Simulation summary

r2SCAN+rVV10 predicts that CsCaSbI6 (P312, #149) has a cell volume per atom of 49.3 Å^3/atom.
r²SCAN predicts that Y3Co4Ge4 (yttrium cobalt germanide) (I-43m, #217) has a per-atom electron population of the occupied Y(4d) states of 2.1, an occupied Y 4d band center relative to the Fermi level of -2.79 eV, a per-atom electron population of the occupied Co(3d) states of 7.9, an occupied Co 3d band center relative to the Fermi level of -2.12 eV, a per-atom electron population of the occupied Ge(4s) states of 1.4 and an occupied Ge 4s band center relative to the Fermi level of -9.40 eV.
r²SCAN predicts that RhPd3Ge2 (Pmc21) has a spectral extent of optical hyperbolicity of 0.00 eV and a mean ε2 over 800–2500 nm (interband only, no Drude term) of 36.
r²SCAN gives KTi(CO3)(PO4) (P2_1, #4) a r2SCAN-calculated gap in the absence of spin-orbit effects of 3.36 eV.
r2SCAN+U predicts that SrCr2F6 (strontium chromium fluoride) (C2/m, #12) has a cell volume per atom of 15.4 Å^3/atom.
r²SCAN predicts that intermetallic TiTaMn2 (P4/mmm, #123) has an electronic DOS at the Fermi energy of 0.54 per eV per atom.
r²SCAN predicts that intermetallic La2YRh9 (R-3m, #166) has an Im ε_inter at ħω = 0.5 eV of 84, an Im ε_inter at ħω = 0.75 eV of 61, an Im ε_inter at ħω = 1 eV of 48, an Im ε_inter at ħω = 1.25 eV of 45, an Im ε_inter at ħω = 1.5 eV of 44 and an Im ε_inter at ħω = 2 eV of 28.
r2SCAN shifted to the HSE06 gap gives SrLaMgTaO6 (F-43m, #216) an energy at which direct absorption first reaches 10 per micrometre of 5.54 eV, a 589 nm absorption coefficient due to k-conserving transitions of 0.00 per μm and an ideal solar cell efficiency for a 0.5 μm thick absorber with direct absorption only of 0.0 %.
r²SCAN gives SmTiGe (samarium titanium germanide) (P4/nmm, #129) an Im ε_inter at ħω = 3 eV of 11 and an Im ε_inter at ħω = 5 eV of 8.9.
r²SCAN gives Hf2TiTaN (hafnium titanium tantalum nitride) (P4/mmm, #123) a real part of the dielectric constant at a wavelength of 633 nm of 1.3 and an imaginary part of the dielectric constant at a wavelength of 633 nm of 21.
r2SCAN+rVV10 gives Tl2AuBr4 (thallium gold bromide) (P4/mmm, #123) an effective mass of electrons in the (001) plane of 1.3 m_e.
r²SCAN predicts that V5B2Sb (I4/mcm, #140) has a cell volume per atom of 12.3 Å^3/atom.